DFT results

At the r2SCAN+rVV10 level, an isolated Al adatom on the clean p(2×2) buckled-dimer Si(100) surface (remark: this method missed its lab check on barriers; a lower route may have been missed; may depend on the cell and k-mesh) shows an adatom migration barrier for hopping in the second most favourable direction of 0.670 eV.
At the r2SCAN+rVV10 level, a single Ni atom adsorbed on clean GaN(10-10) (remark: this method missed its lab check on barriers; assumes that the spin changes freely along the path; functionals disagree on its spin) shows an adatom migration barrier for hopping in the second most favourable direction of 1.362 eV.
According to r2SCAN+rVV10, a single Rh adatom on clean NiSi(010) (Pnma setting with b as the shortest axis) (remark: this method missed its lab check on barriers; the thin slab distorts; the surface is metastable, as it has a lower form) has an adatom migration barrier for hopping in the second most favourable direction of 3.013 eV.
According to PBEsol, a single Cl adatom on bare AlN(10-10) (remark: the same calculation in r2SCAN+rVV10 missed its lab check on barriers) has an adatom migration barrier for hopping in the second most favourable direction of 1.505 eV.
According to RPBE, a single Ta adatom on TiN(111), with a full layer of NH in the places of the next N (remark: the same calculation in r2SCAN+rVV10 missed its lab check on barriers; the adatom is metastable, as it's lower once it enters or rearranges the surface; it may sink or react before it hops; it has partly or wholly broken a bond of the surface; an idealized termination) has an adatom migration barrier for hopping in the second most favourable direction of 1.756 eV.